{"formula": "Si(110), with one F on each top Si atom", "case": "etch step (*Si)(*SiF)2SiF + NH3(g) → (*Si)(*SiF)2Si(NH2) + HF(g) (NH3 replacing F), 1.25 nm² cell", "xc": "rev-vdW-DF2//r²SCAN+rVV10", "remark": "not checked against measurements", "adsorption energy E_ads before reaction (negative = exothermic) [eV]": -0.70, "reaction energy ΔE_r (free reactants → free products) [eV]": 0.43, "reaction energy ΔE_r (free reactants to adsorbed products, desorption excluded) [eV]": 0.11, "desorption energy of the gas-phase product [eV]": 0.32}
{"formula": "transition state of the gas-phase abstraction Ti(N(CH3)2)2Cl2 + O → Ti(CH3NCH2)(N(CH3)2)Cl2 + OH", "case": "on the triplet surface", "xc": "ωB97X-D3(BJ)", "magnitude of the imaginary vibrational frequency [cm⁻¹]": 1928, "Ti–O distance for the extra bond between the two reactants [Å]": 1.69, "order of the additional titanium-oxygen bond between the two reacting species from Mayer analysis": 1.68, "net Hirshfeld charge on the first reactant moiety [e]": 0.35, "total spin population on the atoms of the first reactant": 1.99}